{"compound": "ScZrAl₄", "space_group": "No. 216", "method": "r²SCAN", "electron-phonon coupling strength": 0.11, "Σλ_ν/λ for the three lowest phonon branches (ν = 1–3) [%]": 26, "superconducting critical temperature T_c [K]": 0.00, "anisotropic superconducting transition temperature [K]": 0.00, "phonon-enhanced Sommerfeld coefficient [mJ/(K² mol of formula units)]": 5.0, "electronic density of states N(E_F) for both spin directions [per eV per atom]": 0.32}
{"compound": "Ti₈ON₄", "space_group": "No. 115", "method": "r²SCAN", "electron-phonon coupling strength": 0.68, "Σλ_ν/λ for the three lowest phonon branches (ν = 1–3) [%]": 35, "superconducting critical temperature T_c [K]": 5.8, "anisotropic superconducting transition temperature [K]": 6.1, "McMillan superconducting critical temperature [K]": 6.7, "superconducting transition temperature from the Allen–Dynes formula [K]": 7.0}
{"compound": "Y₅P₄S", "space_group": "No. 87", "method": "r²SCAN", "electron-phonon coupling strength": 0.16, "Σλ_ν/λ for the three lowest phonon branches (ν = 1–3) [%]": 9, "superconducting critical temperature T_c [K]": 0.00, "anisotropic superconducting transition temperature [K]": 0.00, "phonon-enhanced Sommerfeld coefficient [mJ/(K² mol of formula units)]": 4.8, "electronic density of states N(E_F) for both spin directions [per eV per atom]": 0.18}
{"compound": "Ca3Ag2Al7", "space_group": "R-3m", "method": "r²SCAN", "electron-phonon coupling strength": 0.34, "Σλ_ν/λ for the three lowest phonon branches (ν = 1–3) [%]": 11, "superconducting critical temperature T_c [K]": 0.00, "anisotropic superconducting transition temperature [K]": 0.10, "phonon-enhanced Sommerfeld coefficient [mJ/(K² mol of formula units)]": 14, "electronic density of states N(E_F) for both spin directions [per eV per atom]": 0.37}
{"compound": "Zr8C5N3", "space_group": "R-3m", "method": "r²SCAN", "electron-phonon coupling strength": 0.42, "Σλ_ν/λ for the three lowest phonon branches (ν = 1–3) [%]": 7, "superconducting critical temperature T_c [K]": 0.97, "anisotropic superconducting transition temperature [K]": 0.95, "McMillan superconducting critical temperature [K]": 1.2, "superconducting transition temperature from the Allen–Dynes formula [K]": 1.2}
{"compound": "platinum digermanide", "space_group": "No. 58", "method": "PBEsol + spin-orbit coupling", "electron-phonon coupling strength": 0.38, "Σλ_ν/λ for the three lowest phonon branches (ν = 1–3) [%]": 36, "superconducting critical temperature T_c [K]": 0.15, "anisotropic superconducting transition temperature [K]": 0.17, "McMillan superconducting critical temperature [K]": 0.18, "superconducting transition temperature from the Allen–Dynes formula [K]": 0.18}
{"compound": "Y3AlC3", "space_group": "Pmma", "method": "r²SCAN", "electron-phonon coupling strength": 0.34, "Σλ_ν/λ for the three lowest phonon branches (ν = 1–3) [%]": 14, "superconducting critical temperature T_c [K]": 0.12, "anisotropic superconducting transition temperature [K]": 0.18, "McMillan superconducting critical temperature [K]": 0.15, "superconducting transition temperature from the Allen–Dynes formula [K]": 0.15}
{"compound": "SrPdSi₃", "space_group": "No. 107", "method": "r²SCAN", "electron-phonon coupling strength": 0.56, "Σλ_ν/λ for the three lowest phonon branches (ν = 1–3) [%]": 27, "superconducting critical temperature T_c [K]": 2.6, "anisotropic superconducting transition temperature [K]": 2.7, "McMillan superconducting critical temperature [K]": 2.9, "superconducting transition temperature from the Allen–Dynes formula [K]": 3.0}
{"compound": "Zr₃Cu₂Zn", "space_group": "No. 227", "method": "r²SCAN", "electron-phonon coupling strength": 1.03, "Σλ_ν/λ for the three lowest phonon branches (ν = 1–3) [%]": 24, "superconducting critical temperature T_c [K]": 7.1, "anisotropic superconducting transition temperature [K]": 7.1, "McMillan superconducting critical temperature [K]": 7.3, "superconducting transition temperature from the Allen–Dynes formula [K]": 7.8}
{"compound": "Co₃Al₃Si₄", "space_group": "No. 229", "method": "r²SCAN", "electron-phonon coupling strength": 0.31, "Σλ_ν/λ for the three lowest phonon branches (ν = 1–3) [%]": 22, "superconducting critical temperature T_c [K]": 0.00, "anisotropic superconducting transition temperature [K]": 0.00, "phonon-enhanced Sommerfeld coefficient [mJ/(K² mol of formula units)]": 7.5, "electronic density of states N(E_F) for both spin directions [per eV per atom]": 0.24}
{"compound": "Cu2Sb", "space_group": "P4/nmm", "method": "r²SCAN", "electron-phonon coupling strength": 0.32, "Σλ_ν/λ for the three lowest phonon branches (ν = 1–3) [%]": 29, "superconducting critical temperature T_c [K]": 0.00, "anisotropic superconducting transition temperature [K]": 0.00, "phonon-enhanced Sommerfeld coefficient [mJ/(K² mol of formula units)]": 2.5, "electronic density of states N(E_F) for both spin directions [per eV per atom]": 0.27, "measured": "superconducting temperature 0.085 K"}
{"compound": "CaPtSi", "space_group": "P213", "method": "r²SCAN", "electron-phonon coupling strength": 0.20, "Σλ_ν/λ for the three lowest phonon branches (ν = 1–3) [%]": 20, "superconducting critical temperature T_c [K]": 0.00, "anisotropic superconducting transition temperature [K]": 0.00, "phonon-enhanced Sommerfeld coefficient [mJ/(K² mol of formula units)]": 1.5, "electronic density of states N(E_F) for both spin directions [per eV per atom]": 0.18}